Calculated properties

At the HSE06 + spin-orbit coupling level, the Ge/ZnSe1−xTex (x = 0.0625) heterojunction on Ge(110) shows a valence band offset (Ge relative to ZnSe0.9375Te0.0625) of 1.39 eV, a calculated bandgap of Ge of 0.716 eV and a calculated bandgap of ZnSe0.9375Te0.0625 of 2.19 eV.
According to a dielectric-dependent hybrid + spin-orbit coupling, the SrZrxSn1−xO3 (x = 0.25)/BaxPb1−xTiO3 (x = 0.5) heterojunction on Ba0.5Pb0.5TiO3(001) has a valence band offset (SrZr0.25Sn0.75O3 relative to Ba0.5Pb0.5TiO3) of -1.58 eV, a calculated bandgap of SrZr0.25Sn0.75O3 of 5.67 eV and a calculated bandgap of Ba0.5Pb0.5TiO3 of 2.55 eV.
At the a dielectric-dependent hybrid + spin-orbit coupling level, BaZr0.5Sn0.5O3/LaScO3 on BaZr0.5Sn0.5O3(001) shows a valence band offset (BaZr0.5Sn0.5O3 relative to LaScO3) of -0.459 eV, a calculated bandgap of BaZr0.5Sn0.5O3 of 6.44 eV and a calculated bandgap of LaScO3 of 5.96 eV.
According to a dielectric-dependent hybrid + spin-orbit coupling, the β-(InxGa1−x)2O3 (x = 0.25)/β-(InxGa1−x)2O3 (x = 0.125) heterojunction on β-Al0.25In0.25Ga1.5O3(001) (remark: this method failed a lab check: barrier for holes) has a valence band offset (β-In0.5Ga1.5O3 relative to β-In0.25Ga1.75O3) of 0.0544 eV.
According to a dielectric-dependent hybrid + spin-orbit coupling, the LaxY1−xScO3 (x = 0.5)/NaTaxNb1−xO3 (x = 0.75) heterojunction on SrTiO3(001) has a valence band offset (La0.5Y0.5ScO3 relative to NaTa0.75Nb0.25O3) of 0.440 eV, a calculated bandgap of La0.5Y0.5ScO3 of 6.37 eV and a calculated bandgap of NaTa0.75Nb0.25O3 of 4.07 eV.
According to HSE06 + spin-orbit coupling, the In0.1875Al0.3125Ga0.5N/AlxGa1−xN (x = 0.0625) heterojunction on GaN(10−10) (remark: this method failed a lab check: barrier for holes) has a valence band offset (In0.1875Al0.3125Ga0.5N relative to Al0.0625Ga0.9375N) of -0.0728 eV.
According to a dielectric-dependent hybrid + spin-orbit coupling, the BiAlxSc1−xO3 (x = 0.75)/LaAlO3 heterojunction on Sr0.5Pb0.5Ti0.75Ge0.25O3(001) has a valence band offset (BiAl0.75Sc0.25O3 relative to LaAlO3) of 0.912 eV, a calculated bandgap of BiAl0.75Sc0.25O3 of 2.91 eV and a calculated bandgap of LaAlO3 of 5.36 eV.
According to HSE06 + spin-orbit coupling, the InAs1−xPx (x = 0.875)/ZnxMg1−xSe (x = 0.3125) heterojunction on InP(110) has a valence band offset (InAs0.125P0.875 relative to Zn0.3125Mg0.6875Se) of 1.16 eV, a calculated bandgap of InAs0.125P0.875 of 1.24 eV and a calculated bandgap of Zn0.3125Mg0.6875Se of 2.97 eV.
According to a dielectric-dependent hybrid + spin-orbit coupling, the β-(AlxGa1−x)2O3 (x = 0.75)/β-(AlxGa1−x)2O3 (x = 0.25) heterojunction on β-Al1.5Ga0.5O3(010) (remark: this method failed a lab check: barrier for holes) has a valence band offset (β-Al1.5Ga0.5O3 relative to β-Al0.5Ga1.5O3) of -0.240 eV.
At the HSE06 + spin-orbit coupling level, the In0.1875Al0.0625Ga0.75N/In0.25Al0.1875Ga0.5625N heterojunction on In0.375Ga0.625N(10−10) (remark: this method failed a lab check: barrier for holes) shows a valence band offset (In0.1875Al0.0625Ga0.75N relative to In0.25Al0.1875Ga0.5625N) of 0.0562 eV.
At the a dielectric-dependent hybrid + spin-orbit coupling level, the β-AlxIn1−xGaO3 (x = 0.75)/β-AlxIn1−xGaO3 (x = 0.5) heterojunction on β-AlIn0.5Ga0.5O3(−201) (remark: this method failed a lab check: barrier for holes) shows a valence band offset (β-Al0.75In0.25GaO3 relative to β-Al0.5In0.5GaO3) of -0.296 eV.
According to HSE06 + spin-orbit coupling, the Ge/HgxMg1−xS (x = 0.3125) heterojunction on Ge(110) has a valence band offset (Ge relative to Hg0.3125Mg0.6875S) of 2.11 eV, a calculated bandgap of Ge of 0.716 eV and a calculated bandgap of Hg0.3125Mg0.6875S of 2.59 eV.
At the a dielectric-dependent hybrid + spin-orbit coupling level, the KNbO3/LaGaxSc1−xO3 (x = 0.25) heterojunction on LaScO3(001) shows a valence band offset (KNbO3 relative to LaGa0.25Sc0.75O3) of 0.268 eV, a calculated bandgap of KNbO3 of 2.79 eV and a calculated bandgap of LaGa0.25Sc0.75O3 of 6.35 eV.
At the HSE06 + spin-orbit coupling level, the GaN/AlxGa1−xN (x = 0.4375) heterojunction on GaN(10−10) (remark: this method failed a lab check: barrier for holes) shows a valence band offset (GaN relative to Al0.4375Ga0.5625N) of 0.264 eV.
According to a dielectric-dependent hybrid + spin-orbit coupling, PbZrO3/PbHfO3 on NdScO3(001) has a valence band offset (PbZrO3 relative to PbHfO3) of 0.112 eV, a calculated bandgap of PbZrO3 of 3.32 eV and a calculated bandgap of PbHfO3 of 3.10 eV.
According to a dielectric-dependent hybrid + spin-orbit coupling, the β-Al1.5In0.25Ga0.25O3/β-AlInxGa1−xO3 (x = 0.5) heterojunction on β-Al0.75Ga1.25O3(010) (remark: this method failed a lab check: barrier for holes) has a valence band offset (β-Al1.5In0.25Ga0.25O3 relative to β-AlIn0.5Ga0.5O3) of -0.111 eV.